Within DFT-r2SCAN, decohesion at a (10-10) layer of scandium atoms substituting for aluminum in AlN (#186) (WZ phase, Sc coverage of the plane 1.62 nm⁻² = 1 per 4 primitive surface cells, cell charge q = 0, interlayer distance at the cut 1.79 Å, both surfaces Al–N terminated) is found to have an energy per unit area to pull the two halves far apart without relaxation of 5.767 J/m².
one Sb atom on free-standing monolayer 1H-MoS2 with one Mo vacancy was studied in rev-vdW-DF2 on r²SCAN+rVV10 geometries (remark: the same calculation in r2SCAN+rVV10 missed its lab check), where its E_sheet + E_free atom − E_sheet+atom at the most stable site equals 4.38 eV, its E_TS − E_free atom for penetration through the sheet equals -1.98 eV, its ΔE at the most stable site, relative to an adatom on the defect-free sheet equals -3.88 eV and its E_TS for penetration vs. adatom on the pristine sheet equals -1.49 eV.
H2 adsorbed on methylated amorphous SiO2 (a model of SiOCH), with 2.8 Si-CH3 and 1.4 OH per nm², carrying the product of O-H* + Ru(EtCp)(dmpd) → O-Ru(EtCp)* + Hdmpd (1.45 nm² supercell, gas pressure 10 Pa) was studied in transition-state theory on rev-vdW-DF2//r²SCAN+rVV10 (remark: not checked against measurements; one patch of a glass that a learned potential made; the precursor's own reaction is doubtful; the slab may have a lower form), where its log10 of the equilibrium site occupancy (fraction of sites) by the intact molecule at 250 °C, neglecting reactions equals -7.0.
Randomly distributed substitutional Cl on Rh sites in AlRh (#221) (c = 6.1/100 per lattice site, or 12% relative to Rh sites only) was studied in DFT-PBEsol (remark: many defects may have changed form on relaxing), where its typical nearest-neighbour Cl–Cl separation equals 2.86 Å, its typical d_NN(Cl→Rh) equals 2.50 Å, its typical d_NN(Cl→Al) equals 2.33 Å, its typical nearest-neighbour Rh–Rh separation equals 2.94 Å, its typical d_NN(Rh→Al) equals 2.51 Å and its typical nearest-neighbour Al–Al separation equals 2.90 Å.